First-principles data

Li–Be pair (neutral atoms, isolated), lowest-lying electronic state obtained; scalar-relativistic r2SCAN; HOMO energy at 0.6 Å: -5.76 eV; HOMO energy at 0.7 Å: -5.57 eV; HOMO energy at 0.8 Å: -5.36 eV; HOMO energy at 0.9 Å: -5.13 eV; HOMO energy at 1 Å: -4.89 eV; HOMO energy at 1.1 Å: -4.64 eV
Au–Tl pair (neutral atoms, isolated), lowest-lying electronic state obtained; scalar-relativistic r2SCAN; HOMO energy at 0.45 Å: -3.66 eV; HOMO energy at 0.5 Å: -4.57 eV; HOMO energy at 0.6 Å: -2.07 eV; HOMO energy at 0.7 Å: -3.09 eV; HOMO energy at 0.8 Å: -3.82 eV; HOMO energy at 0.9 Å: -5.13 eV
Be–V pair (neutral atoms, isolated), lowest-lying electronic state obtained; scalar-relativistic r2SCAN; HOMO energy at 0.07 Å: -4.21 eV; HOMO energy at 0.1 Å: -3.97 eV; HOMO energy at 0.125 Å: -3.17 eV; HOMO energy at 0.15 Å: -2.70 eV; HOMO energy at 0.2 Å: -3.96 eV; HOMO energy at 0.25 Å: -4.62 eV
K–Cd pair (neutral atoms, isolated), lowest-lying electronic state obtained; scalar-relativistic r2SCAN; HOMO energy at 0.6 Å: -3.18 eV; HOMO energy at 0.7 Å: -2.68 eV; HOMO energy at 0.8 Å: -2.69 eV; HOMO energy at 0.9 Å: -2.77 eV; HOMO energy at 1 Å: -2.83 eV; HOMO energy at 1.1 Å: -2.84 eV
Al–Sc pair (neutral atoms, isolated), lowest-lying electronic state obtained; scalar-relativistic r2SCAN; HOMO energy at 1.6 Å: -3.23 eV; HOMO energy at 1.8 Å: -3.66 eV; HOMO energy at 2 Å: -3.56 eV; HOMO energy at 2.2 Å: -3.53 eV; HOMO energy at 2.4 Å: -3.87 eV
S–Ag pair (neutral atoms, isolated), lowest-lying electronic state obtained; scalar-relativistic r2SCAN; HOMO energy at 2 Å: -5.43 eV; HOMO energy at 2.2 Å: -5.38 eV
an isolated pair of neutral Ti and Os atoms, lowest electronic state found; scalar-relativistic r2SCAN; HOMO energy at 1.3 Å: -3.67 eV; HOMO energy at 1.4 Å: -3.83 eV; HOMO energy at 1.5 Å: -4.05 eV; HOMO energy at 1.6 Å: -4.32 eV; HOMO energy at 1.8 Å: -4.31 eV
Rb–Tl pair (neutral atoms, isolated), lowest-lying electronic state obtained; scalar-relativistic r2SCAN; HOMO energy at 0.8 Å: -3.50 eV; HOMO energy at 0.9 Å: -3.39 eV; HOMO energy at 1 Å: -3.41 eV; HOMO energy at 1.1 Å: -3.45 eV; HOMO energy at 1.2 Å: -3.46 eV; HOMO energy at 1.3 Å: -3.41 eV